DFT results

compound; space group; system; method; remark; result
a-InGaZnO4 cooled at a rate of 3 × 10¹² K/s; -; O atom (bonded to 1 In, 2 Ga and 1 Zn at 1.93 to 2.40 Å), quenched sample no. 4, free of defects; r2SCAN with semicore states; "such values missed their lab check; a learned potential made the glass"; quadrupole coupling C_Q of ¹⁷O -2.67 MHz
amorphous SiO2 with 4.1×10¹⁴ OH/cm²; -; "reaction O-H* + Ru(C6H6)(chd) → O-Ru(C6H6)(chd·H)* (Ru(C6H6)(chd) = (benzene)(1,3-cyclohexadiene)ruthenium) at a full inhibitor layer of bis(dimethylamino)dimethylsilane (bound by SiMe2(NMe2)2 + H* → SiC4H12N* + C2H7N; 2.1 per nm²), in-plane cell area 1.45 nm²"; optB88-vdW//r2SCAN+rVV10; "not checked against measurements; one patch of a glass that a learned potential made; the slab has a lower form"; "transition-state energy (relative to the separated reactants) 1.14 eV; activation barrier (from the adsorbed state) 2.17 eV; shift of the transition-state energy by the inhibitor (inhibited less uninhibited surface, each at its best site) 1.66 eV; reaction energy (from the separated reactants to the adsorbed products) 0.30 eV"
amorphous InGaO_x (In/Ga = 1/5); -; "O vacancy holding one H (charge 0; as H on metal; the missing O was bonded to 1 In and 2 Ga; nearest metals Ga at 1.9 Å, In at 2.1 Å, Ga at 2.1 Å, Ga at 3.1 Å and Ga at 3.6 Å)"; DFT-r2SCAN; "not checked against measurements; a learned potential made the glass; this form is never the stable one in HSE06"; "standard deviation of the whole ESR pattern from In, Ga and H hyperfine splittings 192.1 mT; standard deviation of the whole ESR pattern from In, Ga and H hyperfine splittings (without the nucleus that adds most) 92.2 mT; participation ratio of the spin (as a share of a cell of about 180 atoms) 0.040"
monoclinic zirconium dioxide; -; S_O, at the O site with 3 Zr neighbors (average distance 2.09 Å), spin moment 1 μB in the +5 charge state and 0 μB in the +4 charge state, with the +4 charge state in a metastable structure; DD-r2SCAN; "it has rearranged away from the named sites; one charge is never the lowest (negative U); an unsure charge correction; the host itself traps this carrier about as well"; "transition level above valence band (+5/+4) 0.91 eV; transition level below conduction band (+5/+4) 5.10 eV"
gas-phase dissociation Y(OMe)2⁺ → Y(OMe)⁺ + OCH3; -; -; ωB97M-V//ωB97X-D3(BJ); not checked against measurements; dissociation energy at 0 K 4.91 eV
dissociative electron capture by Pt(OH) to form Pt + OH⁻ in the gas phase; -; -; ωB97M-V//ωB97X-D3(BJ); "not checked against measurements; a ground state's spin is unsure"; thermochemical threshold energy at 0 K 1.22 eV
gaseous RhCp(NCMe)⁻; -; doublet, anion of: (acetonitrile)(cyclopentadienyl)rhodium; PBE0-D3(BJ)//ωB97X-D3(BJ); -; electronic energy of the quartet relative to the doublet 0.56 eV
polar orthorhombic (Pca21) ZrO2 with Te on 6.25% of the cation sites; -; stress-free, one quasi-random Zr30Te2O64 cell, uniform polarization reversal through the tetragonal structure; DFT (LDA); not checked against measurements; "switching barrier 50.5 meV per formula unit; energy of the reversed state relative to the start, with the dopants left in place 2.1 meV per formula unit; spontaneous polarization (half the charge switched along c) 52.4 μC/cm²"
Si(100)-(2×1), with one NH2 and one H on each dimer, and every NH2 on the same side of the row; -; etch step (*Si)2(*SiH)Si(NH2) + HF(g) + HF(g) → (*Si)2(*SiH)SiF + HF(g) + NH3(g) (HF replacing NH2, with a second HF as the proton's relay), 1.18 nm² cell; r2SCAN+rVV10; -; length of the new Si-F bond in the product 1.63 Å
Pbcn HfO2 (111) slab in vacuum (2 cation layers); -; indexed with a = 4.9 Å, b = 5.7 Å, c = 5.2 Å, no adsorbates; r2SCAN+rVV10; not checked against measurements; "surface energy (mean of both faces) 1.67 J/m²; energy relative to the bulk monoclinic (P21/c) phase 1373.5 meV per cation; energy of the crystal that it was cut from relative to the bulk monoclinic (P21/c) phase 120.4 meV per cation; magnitude of the difference between its faces' vacuum levels 0.00 eV"
ruthenium (Ru); #194; free-standing (0001) nanofilm (thickness 1.07 nm), 5 atomic planes, ordered array of 7.9 Cl adatoms per nm² on the upper surface; DFT-r2SCAN; "not checked against measurements; the adsorbed atoms are so close that they probably repel and overlap"; adsorption energy per Cl atom (against ½ Cl2, negative if bound, without zero-point energy) -1.79 eV
[Y(NH3)(OH)(H2O)6]2+ cation in aqueous media; -; spin singlet, dodecahedral coordination; B3LYP-D4/C-PCM with no outer waters; -; "bond length from Y to ammonia 2.504 Å; bond length from Y to hydroxide 2.167 Å; shortest bond length from Y to water 2.425 Å; longest bond length from Y to water 2.497 Å"